Computed values

formula  space group  system  theory  remark  result
hexagonal AsPd2  -  r2SCAN-relaxed structure  HSE06 + Boltzmann transport with a constant relaxation time  the same calculation in r2SCAN missed its lab check on Hall coefficients for a constant mean free path  low-field Hall coefficient R0 for H ∥ a at T = 295 K 0.228 ×10⁻¹⁰ m³/C; RH (ordinary, B → 0, B ∥ c, T = 295 K, negative if electron-like) 0.572 ×10⁻¹⁰ m³/C; orientationally averaged weak-field ordinary Hall coefficient at 295 K 0.343 ×10⁻¹⁰ m³/C
LaTe2  Pma2, no. 28  at the r2SCAN equilibrium geometry, lattice constants ordered b < a < c  r2SCAN + spin-orbit coupling + Boltzmann transport with a constant relaxation time  the same calculation in r2SCAN missed its lab check on Hall coefficients for a constant mean free path; without dispersion, so weakly bound layers or chains may lie too far apart; its Fermi surface is small, so slight doping could change this greatly; so anisotropic that a polycrystal's value can lie far from the mean  low-field Hall coefficient R0 for H ∥ a at T = 295 K -567 ×10⁻¹⁰ m³/C; ordinary low-field Hall coefficient RH for B ∥ b at 295 K (negative for electrons) -290 ×10⁻¹⁰ m³/C; RH (ordinary, B → 0, B ∥ c, T = 295 K, negative if electron-like) 24.7 ×10⁻¹⁰ m³/C; orientationally averaged weak-field ordinary Hall coefficient at 295 K -278 ×10⁻¹⁰ m³/C
N6Ta5  P6_3/mcm, no. 193  r2SCAN-relaxed structure  r2SCAN + Boltzmann transport with a constant mean free path  this method missed its lab check; a component's sign depends on the scattering that is assumed  low-field Hall coefficient R0 for H ∥ a at T = 295 K -7.23 ×10⁻¹⁰ m³/C; RH (ordinary, B → 0, B ∥ c, T = 295 K, negative if electron-like) 2.41 ×10⁻¹⁰ m³/C; orientationally averaged weak-field ordinary Hall coefficient at 295 K -4.01 ×10⁻¹⁰ m³/C
Sr2Rh5B4  Fmmm  r2SCAN structure, axes a < b < c  r2SCAN + spin-orbit coupling + Boltzmann transport with a constant relaxation time  the same calculation in r2SCAN missed its lab check on Hall coefficients for a constant mean free path  low-field Hall coefficient R0 for H ∥ a at T = 295 K 3.83 ×10⁻¹⁰ m³/C; ordinary low-field Hall coefficient RH for B ∥ b at 295 K (negative for electrons) 7.56 ×10⁻¹⁰ m³/C; RH (ordinary, B → 0, B ∥ c, T = 295 K, negative if electron-like) 6.97 ×10⁻¹⁰ m³/C; orientationally averaged weak-field ordinary Hall coefficient at 295 K 6.12 ×10⁻¹⁰ m³/C
Ir4Si5  P2_1/m, no. 11  at the r2SCAN equilibrium geometry, lattice constants ordered b < a < c  PBEsol + Boltzmann transport with a constant mean free path  the same calculation in r2SCAN missed its lab check; so anisotropic that a polycrystal's value can lie far from the mean  orientationally averaged weak-field ordinary Hall coefficient at 295 K -3.46 ×10⁻¹⁰ m³/C
BaPdSi3  I4mm, no. 107  r2SCAN-relaxed structure  LAK + Boltzmann transport with a constant relaxation time  the same calculation in r2SCAN missed its lab check on Hall coefficients for a constant mean free path  low-field Hall coefficient R0 for H ∥ a at T = 295 K 1.85 ×10⁻¹⁰ m³/C; RH (ordinary, B → 0, B ∥ c, T = 295 K, negative if electron-like) 2.56 ×10⁻¹⁰ m³/C; orientationally averaged weak-field ordinary Hall coefficient at 295 K 2.08 ×10⁻¹⁰ m³/C
Al8Mo3  C2/m, no. 12  at the r2SCAN equilibrium geometry, lattice constants ordered b < a < c  r2SCAN + Boltzmann transport with a constant relaxation time  this method missed its lab check on Hall coefficients for a constant mean free path; its Fermi surface is small, so slight doping could change this greatly; it has a gap, or nearly one, in some functional, so may be no metal; a component's sign depends on the scattering that is assumed  orientationally averaged weak-field ordinary Hall coefficient at 295 K -696 ×10⁻¹⁰ m³/C
HfBeSi  P63/mmc  r2SCAN structure  HSE06 + Boltzmann transport with a constant relaxation time  the same calculation in r2SCAN missed its lab check on Hall coefficients for a constant mean free path; a component's sign depends on the scattering that is assumed  low-field Hall coefficient R0 for H ∥ a at T = 295 K -7.56 ×10⁻¹⁰ m³/C; RH (ordinary, B → 0, B ∥ c, T = 295 K, negative if electron-like) -39.2 ×10⁻¹⁰ m³/C; orientationally averaged weak-field ordinary Hall coefficient at 295 K -18.1 ×10⁻¹⁰ m³/C
Ru2Si  Pnma, no. 62  at the r2SCAN equilibrium geometry, lattice constants ordered b < a < c  r2SCAN + spin-orbit coupling + Boltzmann transport with a constant mean free path  the same calculation in r2SCAN missed its lab check; a component's sign depends on the scattering that is assumed  low-field Hall coefficient R0 for H ∥ a at T = 295 K 1.64 ×10⁻¹⁰ m³/C; ordinary low-field Hall coefficient RH for B ∥ b at 295 K (negative for electrons) 1.48 ×10⁻¹⁰ m³/C; RH (ordinary, B → 0, B ∥ c, T = 295 K, negative if electron-like) -0.128 ×10⁻¹⁰ m³/C; orientationally averaged weak-field ordinary Hall coefficient at 295 K 0.996 ×10⁻¹⁰ m³/C
AlB2-type ScB2  P6/mmm  r2SCAN structure  HSE06 + Boltzmann transport with a constant mean free path  the same calculation in r2SCAN missed its lab check; a component's sign depends on the scattering that is assumed  low-field Hall coefficient R0 for H ∥ a at T = 295 K 0.459 ×10⁻¹⁰ m³/C; RH (ordinary, B → 0, B ∥ c, T = 295 K, negative if electron-like) -1.08 ×10⁻¹⁰ m³/C; orientationally averaged weak-field ordinary Hall coefficient at 295 K -0.053 ×10⁻¹⁰ m³/C
Ir3Y5  P6_3/mcm, no. 193  r2SCAN-relaxed structure  r2SCAN + spin-orbit coupling + Boltzmann transport with a constant relaxation time  the same calculation in r2SCAN missed its lab check on Hall coefficients for a constant mean free path; the structure isn't fully relaxed; the mean Hall coefficient's sign depends on the scattering that is assumed  low-field Hall coefficient R0 for H ∥ a at T = 295 K 4.69 ×10⁻¹⁰ m³/C; RH (ordinary, B → 0, B ∥ c, T = 295 K, negative if electron-like) 3.00 ×10⁻¹⁰ m³/C; orientationally averaged weak-field ordinary Hall coefficient at 295 K 4.12 ×10⁻¹⁰ m³/C
Zr3Rh5  Cmcm  r2SCAN structure, axes b < c < a  HSE06 + Boltzmann transport with a constant mean free path  the same calculation in r2SCAN missed its lab check; a component's sign depends on the scattering that is assumed  low-field Hall coefficient R0 for H ∥ a at T = 295 K 0.755 ×10⁻¹⁰ m³/C; ordinary low-field Hall coefficient RH for B ∥ b at 295 K (negative for electrons) 0.127 ×10⁻¹⁰ m³/C; RH (ordinary, B → 0, B ∥ c, T = 295 K, negative if electron-like) 2.74 ×10⁻¹⁰ m³/C; orientationally averaged weak-field ordinary Hall coefficient at 295 K 1.21 ×10⁻¹⁰ m³/C
Al2LuNi  Cmcm, no. 63  DFT-r2SCAN optimised structure, a0 < c0 < b0  PBEsol + Boltzmann transport with a constant relaxation time  the same calculation in r2SCAN missed its lab check on Hall coefficients for a constant mean free path; a component's sign depends on the scattering that is assumed; so anisotropic that a polycrystal's value can lie far from the mean  low-field Hall coefficient R0 for H ∥ a at T = 295 K -0.167 ×10⁻¹⁰ m³/C; ordinary low-field Hall coefficient RH for B ∥ b at 295 K (negative for electrons) 1.49 ×10⁻¹⁰ m³/C; RH (ordinary, B → 0, B ∥ c, T = 295 K, negative if electron-like) 3.30 ×10⁻¹⁰ m³/C; orientationally averaged weak-field ordinary Hall coefficient at 295 K 1.54 ×10⁻¹⁰ m³/C
NbNi3  Pmmn  r2SCAN structure, axes a < c < b  LAK + Boltzmann transport with a constant relaxation time  the same calculation in r2SCAN missed its lab check on Hall coefficients for a constant mean free path; a component's sign depends on the scattering that is assumed; so anisotropic that a polycrystal's value can lie far from the mean  low-field Hall coefficient R0 for H ∥ a at T = 295 K 8.30 ×10⁻¹⁰ m³/C; ordinary low-field Hall coefficient RH for B ∥ b at 295 K (negative for electrons) 4.59 ×10⁻¹⁰ m³/C; RH (ordinary, B → 0, B ∥ c, T = 295 K, negative if electron-like) 2.77 ×10⁻¹⁰ m³/C; orientationally averaged weak-field ordinary Hall coefficient at 295 K 5.22 ×10⁻¹⁰ m³/C
Mo2SbS2  P21/m  r2SCAN structure, axes b < a < c  LAK + Boltzmann transport with a constant mean free path  the same calculation in r2SCAN missed its lab check; so anisotropic that a polycrystal's value can lie far from the mean  orientationally averaged weak-field ordinary Hall coefficient at 295 K 4.34 ×10⁻¹⁰ m³/C
B12Lu  Fm-3m, no. 225  r2SCAN-relaxed structure  r2SCAN + Boltzmann transport with a constant mean free path  this method missed its lab check  initial slope dρ_H/dB of the ordinary Hall resistivity at 295 K (negative if electron-like) -4.66 ×10⁻¹⁰ m³/C
B2OsY  Pnma, no. 62  at the r2SCAN equilibrium geometry, lattice constants ordered b < a < c  LAK + Boltzmann transport with a constant mean free path  the same calculation in r2SCAN missed its lab check; a component's sign depends on the scattering that is assumed  low-field Hall coefficient R0 for H ∥ a at T = 295 K -12.0 ×10⁻¹⁰ m³/C; ordinary low-field Hall coefficient RH for B ∥ b at 295 K (negative for electrons) 8.73 ×10⁻¹⁰ m³/C; RH (ordinary, B → 0, B ∥ c, T = 295 K, negative if electron-like) -0.160 ×10⁻¹⁰ m³/C; orientationally averaged weak-field ordinary Hall coefficient at 295 K -1.15 ×10⁻¹⁰ m³/C
CaSn  Cmcm  r2SCAN structure, axes c < a < b  r2SCAN + Boltzmann transport with a constant mean free path  this method missed its lab check; a component's sign depends on the scattering that is assumed  low-field Hall coefficient R0 for H ∥ a at T = 295 K -18.2 ×10⁻¹⁰ m³/C; ordinary low-field Hall coefficient RH for B ∥ b at 295 K (negative for electrons) 0.058 ×10⁻¹⁰ m³/C; RH (ordinary, B → 0, B ∥ c, T = 295 K, negative if electron-like) -3.98 ×10⁻¹⁰ m³/C; orientationally averaged weak-field ordinary Hall coefficient at 295 K -7.36 ×10⁻¹⁰ m³/C
BRuTa  Pmma, no. 51  r2SCAN-optimized geometry with lattice parameters b < c < a  LAK + Boltzmann transport with a constant mean free path  the same calculation in r2SCAN missed its lab check; a component's sign depends on the scattering that is assumed; so anisotropic that a polycrystal's value can lie far from the mean  low-field Hall coefficient R0 for H ∥ a at T = 295 K -1.57 ×10⁻¹⁰ m³/C; ordinary low-field Hall coefficient RH for B ∥ b at 295 K (negative for electrons) -5.46 ×10⁻¹⁰ m³/C; RH (ordinary, B → 0, B ∥ c, T = 295 K, negative if electron-like) -2.93 ×10⁻¹⁰ m³/C; orientationally averaged weak-field ordinary Hall coefficient at 295 K -3.32 ×10⁻¹⁰ m³/C
L12 Ir3Sc  Pm-3m, no. 221  r2SCAN-relaxed structure  LAK + Boltzmann transport with a constant relaxation time  the same calculation in r2SCAN missed its lab check on Hall coefficients for a constant mean free path  initial slope dρ_H/dB of the ordinary Hall resistivity at 295 K (negative if electron-like) 1.25 ×10⁻¹⁰ m³/C
C14 Be2W  -  r2SCAN-relaxed structure  PBEsol + Boltzmann transport with a constant mean free path  the same calculation in r2SCAN missed its lab check; the mean Hall coefficient's sign depends on the scattering that is assumed  low-field Hall coefficient R0 for H ∥ a at T = 295 K 2.66 ×10⁻¹⁰ m³/C; RH (ordinary, B → 0, B ∥ c, T = 295 K, negative if electron-like) 4.62 ×10⁻¹⁰ m³/C; orientationally averaged weak-field ordinary Hall coefficient at 295 K 3.31 ×10⁻¹⁰ m³/C
CaLiSn  P-6m2, no. 187  r2SCAN-relaxed structure  LAK + Boltzmann transport with a constant relaxation time  the same calculation in r2SCAN missed its lab check on Hall coefficients for a constant mean free path  low-field Hall coefficient R0 for H ∥ a at T = 295 K 19.6 ×10⁻¹⁰ m³/C; RH (ordinary, B → 0, B ∥ c, T = 295 K, negative if electron-like) 15.7 ×10⁻¹⁰ m³/C; orientationally averaged weak-field ordinary Hall coefficient at 295 K 18.3 ×10⁻¹⁰ m³/C
BIr3Sc  Pm-3m, no. 221  r2SCAN-relaxed structure  r2SCAN + spin-orbit coupling + Boltzmann transport with a constant mean free path  the same calculation in r2SCAN missed its lab check  initial slope dρ_H/dB of the ordinary Hall resistivity at 295 K (negative if electron-like) 0.462 ×10⁻¹⁰ m³/C
cubic BaNbO3  -  r2SCAN-relaxed structure  HSE06 + Boltzmann transport with a constant mean free path  the same calculation in r2SCAN missed its lab check  initial slope dρ_H/dB of the ordinary Hall resistivity at 295 K (negative if electron-like) -3.23 ×10⁻¹⁰ m³/C
Sb3SeZr5  P6_3/mcm, no. 193  r2SCAN-relaxed structure  r2SCAN + Boltzmann transport with a constant mean free path  this method missed its lab check  low-field Hall coefficient R0 for H ∥ a at T = 295 K -1.29 ×10⁻¹⁰ m³/C; RH (ordinary, B → 0, B ∥ c, T = 295 K, negative if electron-like) 8.50 ×10⁻¹⁰ m³/C; orientationally averaged weak-field ordinary Hall coefficient at 295 K 1.98 ×10⁻¹⁰ m³/C
AgAlLi2  F-43m, no. 216  -  r2SCAN + Boltzmann transport with electron-phonon scattering  this method missed its lab check on Hall coefficients for a constant mean free path  initial slope dρ_H/dB of the ordinary Hall resistivity at 295 K (negative if electron-like) 0.911 ×10⁻¹⁰ m³/C; phonon-limited Hall mobility μH at 295 K 14 cm2/V·s
CaGePt  Pnma, no. 62  at the r2SCAN equilibrium geometry, lattice constants ordered b < a < c  LAK + Boltzmann transport with a constant mean free path  the same calculation in r2SCAN missed its lab check; a component's sign depends on the scattering that is assumed  low-field Hall coefficient R0 for H ∥ a at T = 295 K 4.44 ×10⁻¹⁰ m³/C; ordinary low-field Hall coefficient RH for B ∥ b at 295 K (negative for electrons) -0.102 ×10⁻¹⁰ m³/C; RH (ordinary, B → 0, B ∥ c, T = 295 K, negative if electron-like) -2.74 ×10⁻¹⁰ m³/C; orientationally averaged weak-field ordinary Hall coefficient at 295 K 0.533 ×10⁻¹⁰ m³/C
LaMg2Cu9  P63/mmc  r2SCAN structure  r2SCAN + spin-orbit coupling + Boltzmann transport with a constant mean free path  the same calculation in r2SCAN missed its lab check  low-field Hall coefficient R0 for H ∥ a at T = 295 K 3.65 ×10⁻¹⁰ m³/C; RH (ordinary, B → 0, B ∥ c, T = 295 K, negative if electron-like) -2.97 ×10⁻¹⁰ m³/C; orientationally averaged weak-field ordinary Hall coefficient at 295 K 1.45 ×10⁻¹⁰ m³/C
Ba3Ge2N2  P2_1/m, no. 11  at the r2SCAN equilibrium geometry, lattice constants ordered b < a < c  LAK + Boltzmann transport with a constant mean free path  the same calculation in r2SCAN missed its lab check; without dispersion, so weakly bound layers or chains may lie too far apart; a component's sign depends on the scattering that is assumed; so anisotropic that a polycrystal's value can lie far from the mean; numerically unsure, as it hardly conducts in one direction  orientationally averaged weak-field ordinary Hall coefficient at 295 K -7.29 ×10⁻¹⁰ m³/C
GeNiSr  Pnma, no. 62  at the r2SCAN equilibrium geometry, lattice constants ordered b < a < c  HSE06 + Boltzmann transport with a constant relaxation time  the same calculation in r2SCAN missed its lab check on Hall coefficients for a constant mean free path; so anisotropic that a polycrystal's value can lie far from the mean  low-field Hall coefficient R0 for H ∥ a at T = 295 K -3.63 ×10⁻¹⁰ m³/C; ordinary low-field Hall coefficient RH for B ∥ b at 295 K (negative for electrons) 3.64 ×10⁻¹⁰ m³/C; RH (ordinary, B → 0, B ∥ c, T = 295 K, negative if electron-like) -5.43 ×10⁻¹⁰ m³/C; orientationally averaged weak-field ordinary Hall coefficient at 295 K -1.80 ×10⁻¹⁰ m³/C
Cu2SnTe3  Imm2, no. 44  DFT-r2SCAN optimised structure, a0 < c0 < b0  LAK + Boltzmann transport with a constant mean free path  the same calculation in r2SCAN missed its lab check; without dispersion, so weakly bound layers or chains may lie too far apart; its Fermi surface is small, so slight doping could change this greatly; it has a gap, or nearly one, in some functional, so may be no metal; a component's sign depends on the scattering that is assumed; so anisotropic that a polycrystal's value can lie far from the mean  low-field Hall coefficient R0 for H ∥ a at T = 295 K -304 ×10⁻¹⁰ m³/C; ordinary low-field Hall coefficient RH for B ∥ b at 295 K (negative for electrons) 195 ×10⁻¹⁰ m³/C; RH (ordinary, B → 0, B ∥ c, T = 295 K, negative if electron-like) -385 ×10⁻¹⁰ m³/C; orientationally averaged weak-field ordinary Hall coefficient at 295 K -165 ×10⁻¹⁰ m³/C
LaNiSi  I4_1md, no. 109  r2SCAN-relaxed structure  PBEsol + Boltzmann transport with a constant mean free path  the same calculation in r2SCAN missed its lab check; a component's sign depends on the scattering that is assumed  low-field Hall coefficient R0 for H ∥ a at T = 295 K 2.89 ×10⁻¹⁰ m³/C; RH (ordinary, B → 0, B ∥ c, T = 295 K, negative if electron-like) -0.493 ×10⁻¹⁰ m³/C; orientationally averaged weak-field ordinary Hall coefficient at 295 K 1.76 ×10⁻¹⁰ m³/C